Sc3PtZn3Si2 (P-62m) by GAM (remark: doubtful: it includes the strain energy of another functional's geometry) -> formation energy from the elements -0.52 eV atom⁻¹
GeScZr (No. 129) by HSE06 (remark: doubtful: it includes the strain energy of another functional's geometry) -> formation energy from the elements -0.77 eV atom⁻¹
S$_3$SeTaW (No. 6) by HSE06+D3(BJ) (remark: doubtful: it includes the strain energy of another functional's geometry) -> formation energy from the elements -1.04 eV atom⁻¹
NbPt$_2$ (No. 139) by r2SCAN+rVV10+SOC (remark: doubtful: it includes the strain energy of another functional's geometry) -> formation energy from the elements -0.71 eV atom⁻¹
Ga2Te5 (C2/m) by BEEF-vdW -> formation energy from the elements -0.25 eV atom⁻¹
stillwellite-type strontium borophosphate (No. 154) by HSE06 -> formation energy from the elements -2.86 eV atom⁻¹
Cl$_3$Cs$_2$CuI$_3$Mn (No. 42) by r²SCAN -> formation energy from the elements -1.40 eV atom⁻¹
ordered Zn$_{0.75}$Cd$_{0.25}$Se (No. 38) by PET-MAD-S 1.6 (machine-learned potential) -> formation energy from the elements -0.77 eV atom⁻¹
CHf$_2$N$_4$ (No. 164) by WC (remark: doubtful: it includes the strain energy of another functional's geometry) -> formation energy from the elements -1.17 eV atom⁻¹
AuLaO (No. 166) by r²SCAN -> formation energy from the elements -2.34 eV atom⁻¹
Al$_5$CoTaTi$_3$ (No. 99) by r²SCAN -> formation energy from the elements -0.43 eV atom⁻¹
Co$_4$Ti$_3$V (No. 123) by SevenNet-0 (machine-learned potential) -> formation energy from the elements -0.35 eV atom⁻¹
Ag$_2$Ca$_4$Sr (No. 11) by PET-OMat-S (machine-learned potential) -> formation energy from the elements -0.20 eV atom⁻¹
Hf$_2$InMo (No. 123) by PET-OMAD-S (machine-learned potential) -> formation energy from the elements -0.23 eV atom⁻¹
HfMn$_8$Ta$_3$ (No. 156) by vdW-DF2 (remark: doubtful: it includes the strain energy of another functional's geometry) -> formation energy from the elements -0.23 eV atom⁻¹
N$_2$SeZr$_2$ (No. 194) by PET-OMat-S (machine-learned potential) -> formation energy from the elements -1.69 eV atom⁻¹